First-principles data

Crystal	Symmetry	Theory	Result
Cu2Zn5	C2/c	r2SCAN	avg. Bader vol. (Cu) 13.0 Å3; avg. Bader vol. (Zn) 13.1 Å3
Ruddlesden–Popper Nd2Ti2O5S2	-	r2SCAN	avg. Bader vol. (Nd) 16.1 Å3; avg. Bader vol. (Ti) 7.5 Å3; avg. Bader vol. (O) 14.8 Å3; avg. Bader vol. (S) 24.2 Å3
PdUCl6	C2/m	r²SCAN+rVV10	avg. Bader vol. (Pd) 17.8 Å3; avg. Bader vol. (U) 17.4 Å3; avg. Bader vol. (Cl) 28.7 Å3
Bi2CoGaO6	Cm	r²SCAN+U	avg. Bader vol. (Bi) 18.7 Å3; avg. Bader vol. (Co) 8.8 Å3; avg. Bader vol. (Ga) 8.0 Å3; avg. Bader vol. (O) 12.9 Å3
Cu2MnZr8(PO4)12	P-1	r²SCAN+U	avg. Bader vol. (Cu) 18.3 Å3; avg. Bader vol. (Mn) 12.6 Å3; avg. Bader vol. (Zr) 10.1 Å3; avg. Bader vol. (P) 2.8 Å3; avg. Bader vol. (O) 16.8 Å3
K3Ag3Bi2	R-3m	r²SCAN+rVV10	avg. Bader vol. (K) 23.0 Å3; avg. Bader vol. (Ag) 27.9 Å3; avg. Bader vol. (Bi) 47.7 Å3
PaRu3H	Pm-3m	r2SCAN	avg. Bader vol. (Pa) 17.1 Å3; avg. Bader vol. (Ru) 15.5 Å3; avg. Bader vol. (H) 2.9 Å3
LaIrIn	P-62m	r2SCAN	avg. Bader vol. (La) 21.4 Å3; avg. Bader vol. (Ir) 27.4 Å3; avg. Bader vol. (In) 20.9 Å3
Mg2CrNb2O8	C2/c	r²SCAN+U	avg. Bader vol. (Mg) 4.7 Å3; avg. Bader vol. (Cr) 9.5 Å3; avg. Bader vol. (Nb) 9.3 Å3; avg. Bader vol. (O) 13.5 Å3
Y3RuIn3Sn2	P-62m	r2SCAN	avg. Bader vol. (Y) 17.4 Å3; avg. Bader vol. (Ru) 24.6 Å3; avg. Bader vol. (In) 23.9 Å3; avg. Bader vol. (Sn) 35.0 Å3
NH4Y(C2O4)(SO4)·H2O	P2_1/c	r²SCAN+rVV10	avg. Bader vol. (N) 14.0 Å3; avg. Bader vol. (H) 2.3 Å3; avg. Bader vol. (Y) 12.0 Å3; avg. Bader vol. (C) 4.2 Å3; avg. Bader vol. (S) 3.4 Å3; avg. Bader vol. (O) 15.0 Å3
ScRhZn11	C2/m	r2SCAN	avg. Bader vol. (Sc) 12.5 Å3; avg. Bader vol. (Rh) 18.4 Å3; avg. Bader vol. (Zn) 14.6 Å3
CsK2(O2)3	P6/mmm	r2SCAN	avg. Bader vol. (Cs) 36.8 Å3; avg. Bader vol. (K) 19.6 Å3; avg. Bader vol. (O) 15.9 Å3
CaLaMnTiO6	Pc	r²SCAN+U	avg. Bader vol. (Ca) 11.6 Å3; avg. Bader vol. (La) 17.1 Å3; avg. Bader vol. (Mn) 7.6 Å3; avg. Bader vol. (Ti) 6.7 Å3; avg. Bader vol. (O) 12.4 Å3
Sc3AgGa	Cmcm	r2SCAN	avg. Bader vol. (Sc) 14.5 Å3; avg. Bader vol. (Ag) 28.2 Å3; avg. Bader vol. (Ga) 28.8 Å3
RbNaPa2S5	I4/mcm	r²SCAN+rVV10	avg. Bader vol. (Rb) 28.0 Å3; avg. Bader vol. (Na) 9.5 Å3; avg. Bader vol. (Pa) 19.0 Å3; avg. Bader vol. (S) 28.8 Å3
Ba3Rh4Ge4	I-43m	r2SCAN	avg. Bader vol. (Ba) 25.3 Å3; avg. Bader vol. (Rh) 20.7 Å3; avg. Bader vol. (Ge) 21.4 Å3
Cu2Nb3Se6	Cmc2_1	r2SCAN	avg. Bader vol. (Cu) 14.4 Å3; avg. Bader vol. (Nb) 14.6 Å3; avg. Bader vol. (Se) 24.5 Å3
La2IrZn16	R3m	r2SCAN	avg. Bader vol. (La) 22.2 Å3; avg. Bader vol. (Ir) 21.1 Å3; avg. Bader vol. (Zn) 15.2 Å3
LaSnTe	I4/mmm	r²SCAN+rVV10	avg. Bader vol. (La) 23.1 Å3; avg. Bader vol. (Sn) 32.7 Å3; avg. Bader vol. (Te) 38.5 Å3
LaAuAs2	P4/nmm	r2SCAN	avg. Bader vol. (La) 21.2 Å3; avg. Bader vol. (Au) 20.1 Å3; avg. Bader vol. (As) 24.5 Å3
Ti10Ge6C	P-31m	r2SCAN	avg. Bader vol. (Ti) 11.0 Å3; avg. Bader vol. (Ge) 22.1 Å3; avg. Bader vol. (C) 13.7 Å3
Ni12Al3Ge	P4/mmm	r2SCAN	avg. Bader vol. (Ni) 12.4 Å3; avg. Bader vol. (Al) 5.0 Å3; avg. Bader vol. (Ge) 12.3 Å3
CsCaGaTe3	Cmcm	r²SCAN+rVV10	avg. Bader vol. (Cs) 40.0 Å3; avg. Bader vol. (Ca) 14.5 Å3; avg. Bader vol. (Ga) 18.0 Å3; avg. Bader vol. (Te) 50.1 Å3
Rb2LiSrCl5	Cmc2_1	r²SCAN+rVV10	avg. Bader vol. (Rb) 27.4 Å3; avg. Bader vol. (Li) 3.8 Å3; avg. Bader vol. (Sr) 18.8 Å3; avg. Bader vol. (Cl) 36.8 Å3
CoPt2Te6	P-31m	r²SCAN+rVV10	avg. Bader vol. (Co) 12.3 Å3; avg. Bader vol. (Pt) 21.0 Å3; avg. Bader vol. (Te) 27.2 Å3
Mg5Pt4Sn	P4/mmm	r2SCAN	avg. Bader vol. (Mg) 5.5 Å3; avg. Bader vol. (Pt) 27.2 Å3; avg. Bader vol. (Sn) 33.1 Å3
Ti4GaC2	Cmcm	r2SCAN	avg. Bader vol. (Ti) 10.2 Å3; avg. Bader vol. (Ga) 22.5 Å3; avg. Bader vol. (C) 13.8 Å3
Sr6In2Ga	Fmmm	r2SCAN	avg. Bader vol. (Sr) 29.3 Å3; avg. Bader vol. (In) 62.2 Å3; avg. Bader vol. (Ga) 57.9 Å3
La2RhIr3Ga4	P-4m2	r2SCAN	avg. Bader vol. (La) 20.7 Å3; avg. Bader vol. (Rh) 19.3 Å3; avg. Bader vol. (Ir) 24.5 Å3; avg. Bader vol. (Ga) 13.8 Å3
Hf3TiN2	Amm2	r2SCAN	avg. Bader vol. (Hf) 17.3 Å3; avg. Bader vol. (Ti) 12.0 Å3; avg. Bader vol. (N) 11.9 Å3
HfCo4Ru	F-43m	r2SCAN	avg. Bader vol. (Hf) 12.4 Å3; avg. Bader vol. (Co) 11.7 Å3; avg. Bader vol. (Ru) 17.4 Å3